Computed values

Formula & Space group & System & Functional & Result \\
\hline
Ag$_{2}$ZnGeTe$_{4}$ & P3m1 & - & HSE06+D3 & formation energy -0.1 eV per atom \\
LiLu$_{2}$AgMg$_{8}$S$_{12}$ & P1 & - & DFT (r2SCAN) & magnetic moment 0.0 μB per atom \\
Li2IrH3 & Immm & - & DFT (PBEsol) & magnetic moment 0.0 μB per atom \\
Co$_{3}$PtAl$_{4}$ (1 0 0) surface & P4/mmm & - & DFT (r2SCAN) & surface energy 2.4 J/m² \\
MgS & P63/mmc & - & Boltzmann equation in the hybrid HSE06 & share of the lattice thermal conductivity that is tunnelling between modes at 300 K by the Boltzmann equation in HSE06 1.05 %; ratio of the best direction's lattice thermal conductivity to the worst's at 300 K by the Boltzmann equation in HSE06 1.85; lattice thermal conductivity in its worst direction at 300 K by the Boltzmann equation in HSE06 13.05 W/(m K); mean width of the phonons, as a share of their frequency, at 300 K by the Boltzmann equation in HSE06 1.91 %; mean lattice thermal conductivity in HSE06 at 300 K 16.8 W/(m K) \\
BeAl$_{2}$Se$_{4}$ & Fd$\bar{3}$m & - & DFT (PBEsol) & highest zone-centre line's slope with pressure 8.41 cm⁻¹ per GPa; highest zone-centre line's Grüneisen parameter 1.42; highest Raman-active line's slope with pressure 11.72 cm⁻¹ per GPa; least Grüneisen parameter of a zone-centre line above 50 cm⁻¹ -0.49; bulk modulus under hydrostatic pressure 78 GPa; highest vibration at Γ, without the longitudinal shift 461 cm⁻¹ \\
TiMo$_{2}$ZnC$_{2}$ & P6$_{3}$/mmc & - & DFT (r2SCAN) & density 7.58 g/cm³; energy above competing phases 26 meV/atom; cohesive energy 5.86 eV/atom; states at Fermi level 0.30 per eV per atom \\
Li2Lu2CO2 & R-3m & - & DFT (r2SCAN) & static dielectric constant 52 \\
K$_{5}$Cu$_{3}$O$_{4}$ & P$\bar{1}$ & temperature: 300 & r2SCAN+U & lattice thermal conductivity along c at 300 K by the Boltzmann equation in r2SCAN+U 0.70 W/(m K) \\
MgCo2O4 & P2/m & - & DFT (r2SCAN) & share of the positive part of the expansion at 300 K that modes with a negative Grüneisen parameter cancel, by r2SCAN 0.00 %; mean linear thermal expansion at 300 K in the full quasi-harmonic approximation by r2SCAN 7.5 10⁻⁶/K \\
AlCr(BO$_{3}$)$_{2}$ & R$\bar{3}$ & temperature: 300 & r2SCAN+U & share of the heat-carrying phonons' scattering that is by four-phonon collisions at 300 K by the Boltzmann equation in r2SCAN+U 2.3 %; free path beyond which half of the heat is carried at 300 K by the Boltzmann equation in r2SCAN+U 58.7 nm \\
Sc2AsS & R-3m & - & DFT (PBEsol) & phonon-limited resistivity at 300 K along the best direction 16.91 μΩ cm; ratio of the highest to the lowest resistivity by direction 1.11; phonon-limited resistivity at 77 K by Ziman's formula 1.93 μΩ cm; rise of the phonon-limited resistivity with temperature at 300 K 0.385 % per K; Drude lifetime of the electrons at 300 K 11.0 fs; plasma energy in PBEsol 4.95 eV \\
cubic perovskite barium tin oxide & - & - & r2SCAN's bands fitted to HSE06's (with spin-orbit coupling) & band gap of the bands used, in HSE06 with spin-orbit coupling 2.51 eV \\
Tm$_{3}$YO$_{6}$ & Pm & - & hybrid DFT (HSE06) & formation energy -3.7 eV per atom \\
Ca$_{2}$PtInGaAs$_{3}$ & P3m1 & - & r2SCAN+rVV10 & formation energy -0.8 eV per atom \\
Mo$_{2}$TcGe & P4$_{2}$/mmc & - & DFT (PBEsol) & formation energy -0.1 eV per atom \\